DFT results

When BP (F-43m) with 6.25% of the P atoms replaced by S (2.7×10²¹ cm⁻³) (periodically repeated neutral dopants, lattice constants fixed at the undoped r2SCAN values, no SOC) is calculated with HSE06 on r2SCAN geometries (remark: not checked against measurements), the Fermi level above the conduction band edge (undoped host with as many electrons in rigid bands) is 0.476 eV and the density of states at the Fermi level (undoped host with as many electrons in rigid bands) is 9.5e+21 per eV per cm³.